{"formula": "Pb4Sn4S7Se", "sg": "Pm, #6", "case": "neutral S vacancy defect (site 7 of 7), simulation box of 32 atoms", "xc": "PBEsol", "theoretical gap between filled and empty levels [eV]": 0.000}